Calculated properties

Within r2SCAN on HSE06 geometries, F on O's site next to Zr on Hf's site in HfO2 [Pca21] (charge 0, spin 1/2, on the O site with 3 Hf at a mean 2.10 Å, about C1 symmetry, nucleus: F with 1 Zr at 2.21 Å, 2 Hf at 2.24 to 2.26 Å and 1 O at 2.45 Å, part of the defect, 2.21 Å from the atom with the most spin) (remark: the electron may be partly the host's own) is found to have a site spin magnetisation (Voronoi-cell integration) of 0.017 electrons.
Within DFT (r2SCAN), an O atom (bonded to 2 Ga and 1 Zn; 2.88 Å from the defect) (the lower in coupling of 2 such) at an O vacancy with one H 4.0 Å away (charge +1; as H on metal; the missing O was bonded to 3 Ga; the metals nearest to the vacant site are Ga at 1.7 Å, Ga at 2.1 Å, Ga at 2.4 Å, Ga at 3.0 Å and Ga at 3.4 Å) in amorphous Ga-Zn oxide (Ga:Zn = 5:1) (remark: such values missed their lab check; a learned potential made the glass; includes a lasting rearrangement of the glass; the sign means little, as η is near 1) is found to have a nuclear quadrupole coupling constant C_Q of ¹⁷O of -4.22 MHz and an asymmetry ηQ of the quadrupole coupling tensor of 0.95.
Within DFT (r2SCAN), an O atom (bonded to 2 In and 1 Ga; 2.98 Å from the defect) at an O vacancy with one H 2.6 Å away (charge -1; as H on metal; the missing O was bonded to 1 In, 1 Ga and 1 Zn; the metals nearest to the vacant site are In at 1.5 Å, Ga at 1.6 Å, Ga at 2.6 Å, Ga at 3.5 Å and Ga at 3.6 Å) in InGaZnO4 in the amorphous state (remark: not checked against measurements; a learned potential made the glass; the structure isn't a minimum in HSE06; metals trap two of the electrons, and in HSE06 such forms are almost never as stable as charge +1; without the cell's charged background, about 0.2 eV higher per unit of positive charge; with the core hole its sign may differ) is found to have a ΔEB(O 1s, initial state) with respect to the pristine-film O average of 0.01 eV and an initial-state O 1s core-level binding energy shift relative to the same atom in the defect-free structure of 0.07 eV.
defect complex of N_O and H near the interface of amorphous Al2O3 on amorphous In3GaZn2O8 (a-In3GaZn2O8 side of interface 1, d = 0.1 Å) was studied in HISS (remark: one site in one model; includes a wider rearrangement of the stack; its depth differs with its charge; not checked against measurements), where its energy released on binding a free H atom, with the defect in charge state +2 both before and after equals 3.39 eV.
Within HISS, the complex formed by the N interstitial and the O interstitial in diamond cubic Si (total magnetic moment 1 μB for q = 0 and 0 μB for q = -1) (remark: one charge is never the lowest (negative U); such barriers missed their lab check, and real ones can be far lower) is found to have a classical e⁻ capture barrier (CCD curve crossing, q_initial = 0) of 0.03 eV, a Marcus barrier height for electron trapping at the defect with charge 0 of 0.03 eV and a Marcus hole-capture barrier, q = -1 of 1.25 eV.
Within HSE06//r2SCAN+rVV10, the removal of one surface atom as GeO(g) on 12.5 O per nm² adsorbed on Ge(100)-(2×1) with both atoms of every dimer singly capped by H (lateral cell area of 1.28 nm²) (remark: not checked against measurements; a rebuilt layer, which a real surface needn't reach; an upper bound) is found to have a lowest-energy removal cost among the sites examined, any ligands taken off the surface of 4.73 eV.
Within PBE0-D3(BJ)/SMD//B3LYP-D4, acid-mediated (H3O⁺) hydrolytic rupture of the Ge–O bond in the oxidized-SiGe model compound Ge(OH)3-OSiH3 in water (associative path, 1 extra explicit water, 1 M etchant) (remark: this method missed its lab check; the change with temperature is unreliable; with so few waters the barrier may be far off) is found to have a decadic logarithm of the Eyring–Polanyi rate per bond in s⁻¹ at 80 °C with etchant at 1 mol dm⁻³ of 2.2 and a decadic logarithm of the Eyring–Polanyi rate per bond in s⁻¹ at 160 °C with etchant at 1 mol dm⁻³ of 2.5.
Within transition-state theory with Eckart tunneling on ωB97M-V//ωB97X-D3(BJ), the ligand-exchange pathway from TiH3F + SiH4 to TiH4 + SiH3F in the gas phase (remark: not checked against measurements) is found to have a base-10 logarithm of the limiting high-pressure rate constant k∞ in cm³ molecule⁻¹ s⁻¹ at 100 °C of -26.4, a base-10 logarithm of the limiting high-pressure rate constant k∞ in cm³ molecule⁻¹ s⁻¹ at 200 °C of -23.3, a base-10 logarithm of the limiting high-pressure rate constant k∞ in cm³ molecule⁻¹ s⁻¹ at 300 °C of -21.3 and a base-10 logarithm of the limiting high-pressure rate constant k∞ in cm³ molecule⁻¹ s⁻¹ at 400 °C of -19.8.
One N2 molecule in GeO2 in the amorphous state was studied in transition-state theory on r2SCAN+rVV10 (remark: not checked against measurements; a learned potential made the glass; uncertain by an order of magnitude or more; a real film may be far more permeable; in some cells the top is approximate, as no saddle converged), where its common logarithm of the infinite-dilution permeability in mol m⁻¹ s⁻¹ Pa⁻¹ at T = 25 °C (median of 5 supercells) equals -27.0, its common logarithm of the infinite-dilution permeability in mol m⁻¹ s⁻¹ Pa⁻¹ at T = 200 °C (median of 5 supercells) equals -22.6 and its common logarithm of the infinite-dilution permeability in mol m⁻¹ s⁻¹ Pa⁻¹ at T = 400 °C (median of 5 supercells) equals -20.3.
Within r2SCAN+rVV10, the reaction Hf* + 4 F* + 2 CH4(g) → Hf vacancy + HfF2(CH3)2(g) + 2 HF(g) at a top Hf atom (originally bonded to 6 F) on HfF4(-111) slab (lateral cell area of 1.78 nm²) (remark: this method missed its lab check on which materials etch) is found to have an energy change of the overall reaction per etched atom of 7.66 eV.
an MFM capacitor at V = 0 (film: Pca21 Hf0.5Zr0.5O2 (001), both electrodes: IrO2 (100) with O termination) (8 cation planes thick, ordered alloy, rutile IrO2 strained to fit the film, abrupt single-domain model, polarization counted from cubic fluorite, with 1/2 O added and 1/2 H added for each outermost cation at its top interface, polarized away from the top interface, planes counted from the interface that the polarization points away from) was studied in r2SCAN+rVV10 (remark: not checked against measurements), where its average cation Bader charge in cation layer 1 equals 2.66 e, its average cation Bader charge in cation layer 2 equals 2.67 e, its average cation Bader charge in cation layer 3 equals 2.67 e, its average cation Bader charge in cation layer 4 equals 2.67 e, its average cation Bader charge in cation layer 5 equals 2.67 e and its average cation Bader charge in cation layer 6 equals 2.67 e.
Within r2SCAN on r2SCAN+rVV10 geometries, a C atom (bonded to 3 H and C) of intact adsorbed BuOH on clean Co(0001) (adsorbed at an areal density of 1.19/nm²) is found to have a ground-state partial charge on C from Bader analysis of 0.02 e.
An O atom (bonded to 4 In at 2.20 to 2.38 Å) in In2O3 in the amorphous state (pristine, quenched model 6) was studied in LAK on r2SCAN geometries (remark: such values missed their lab check; a learned potential made the glass), where its nuclear quadrupole coupling constant C_Q of ¹⁷O equals -1.85 MHz.
Within ωB97M-V//r2SCAN+rVV10, the reaction Zr* + 4 F* + PMe3(g) → Zr vacancy + ZrF4(PMe3)(g) at a top Zr atom (originally bonded to 6 F; already out on the surface, 6.4 Å from its lattice site) on fluorinated m-ZrO2(-111) with 18.0 F/nm² (reconstructed surface, 1.33 nm² cell) (remark: not checked against measurements; the surface has many rebuilt forms, and lower ones may exist; the surface is metastable, as it has a lower form) is found to have an energy change of the overall reaction per etched atom of 1.67 eV.
The reaction I(g) → I(surface) on clean InP(110) surface after uptake of 8.2 I atoms/nm² (lateral cell area of 1.47 nm²) was studied in HSE06//r2SCAN+rVV10 (remark: r2SCAN+rVV10 missed its lab check on metals; a rebuilt layer, which a real surface needn't reach), where its coverage-averaged reaction energy, 0 → this coverage equals -1.98 eV.
Within hybrid DFT (HSE06), Mn substituting for Al in wurtzite AlN [P63mc, hexagonal] (total magnetic moment 4 μB for q = 0 and 5 μB for q = -1) (remark: such barriers missed their lab check, and real ones can be far lower) is found to have a classical e⁻ capture barrier (CCD curve crossing, q_initial = 0) of 1.73 eV, a Marcus barrier height for electron trapping at the defect with charge 0 of 1.79 eV and a Marcus hole-capture barrier, q = -1 of 0.63 eV.
The ligand transfer F* + HI → I* + HF, which hands I to a top Al atom (originally bonded to 5 F) on (11-20) face of alpha-AlF3 (lateral cell area of 1.39 nm²) was studied in r2SCAN+rVV10, where its zero-point energy contribution to the activation energy from the adsorbed state equals -0.05 eV, its ZPVE correction to the saddle-point energy relative to isolated reactants equals 0.00 eV, its ΔZPE_ads (before reaction) equals 0.04 eV and its ZPE correction to the reaction energy (separated reactants → separated products) equals 0.06 eV.
The Cd interstitial in Ni3Si [Pm-3m, cubic] was studied in RPBE on r2SCAN geometries (remark: not checked against measurements; it pushes an atom of Ni off its site), where its dissolution energy of Cd, referenced to bulk Cd equals 4.75 eV.
the addition reaction RuOF4 + SiH2Cl2 → Ru(SiH2ClO)ClF4 in the gas phase was studied in PBE0-D3(BJ) on a saddle from the learned potential OrbMol-v2 (remark: not checked against measurements; DFT didn't confirm this saddle), where its electronic energy of the transition state with respect to the separated reactants, triplet pathway equals 122.2 kJ/mol.
Within transition-state theory on HSE06-D3(BJ)//r2SCAN+rVV10, the etch step (*NH)(*O)Si(OH)2 + H2O(g) → (*NH)Si(OH)3 + *OH (H2O breaking the Si-O back bond; once the site has reacted with 1 H2O) on amorphous Si2N2O with 1.7 NH2, 3.4 OH and 3.4 NH per nm² (at the Si that starts bonded to O at 1.62, O at 1.63, O at 1.66 and N at 1.71 Å, whose 1.66 Å bond breaks, 1.18 nm² cell) (remark: r2SCAN+rVV10 missed its lab check on barriers; its edge-sharing tetrahedra may be unusually reactive; one patch of a glass that a learned potential made; one site of one small amorphous model; the surface is metastable, as it has a lower form) is found to have a decadic logarithm of the barrier-crossing frequency per vacant site in s⁻¹ from the gas at 1 Torr and 250 °C of -12.0, a decadic logarithm of the barrier-crossing frequency per vacant site in s⁻¹ from the gas at 1 Torr and 600 °C of -6.3, a base-10 logarithm of the first-order rate constant in s⁻¹ for reaction of the adsorbed reactant at 25 °C of -23.5, a base-10 logarithm of the first-order rate constant in s⁻¹ for reaction of the adsorbed reactant at 250 °C of -8.1 and a base-10 logarithm of the first-order rate constant in s⁻¹ for reaction of the adsorbed reactant at 600 °C of 0.0.
Within rev-vdW-DF2, the formation of 2 H* from surface-bound H2 on the (211) facet of Rh with 2.2 Cp rings per nm² already adsorbed (simulation cell of 1.78 nm² in the surface plane) (remark: this method missed its lab check on clean surfaces' barriers; the layer rearranges into a higher form than its reference, and a lower one may exist; it may split as it lands) is found to have an Ea from the adsorbed reactant of 0.19 eV.
Si-Si bond oxidation by H2O2 in water (silicon cluster model SiF3-SiH(SiH3)2) (multistep oxidation in 1 M etchant with 3 extra explicit solvent waters) was studied in LC-ωPBE-D3(BJ)/SMD//B3LYP-D4 (remark: this method missed its lab check), where its overall free-energy barrier ΔG‡ (25 °C, largest climb from the reactants or any earlier minimum) equals 77.1 kJ/mol and its decadic logarithm of the Eyring–Polanyi rate per bond in s⁻¹ at 25 °C with etchant at 1 mol dm⁻³ equals -0.7.
Within DFT (PBEsol), the band of the O-H stretch of weakly hydrogen-bonded OH bonded to three La (one mode per cell) at the reacting site after the step O-H* + O-HfCl3* → (O)2HfCl2* + HCl (earlier: HfCl4 binds at O-H and loses Cl as HCl) on hydroxylated hexagonal La2O3(0001) at a coverage of 10.0 OH per nm² (lateral cell size 1.2 nm²) (remark: one of several forms of this termination; the product may have lower forms) is found to have an average length of the stretching bonds of 0.974 Å.
substitutional Ru_Sc at the coincidence boundary between Al3Sc (111) and N-terminated wz-AlN (000-1) (A = 1.16 nm² per solute, coincidence lattice of 4:13 surface meshes, azimuthal rotation 13.9°, AlN strained by 3.2% and 3.2%) was studied in DFT (r2SCAN) (remark: not checked against measurements; an idealized interface, with no sites tried inside the AlN; the fracture surfaces are metastable; the conductor would break within itself first), where its E_seg,FS (substitutional site in bulk Al3Sc, solute on the Al3Sc fracture surface, negative if favourable) equals -1.63 eV.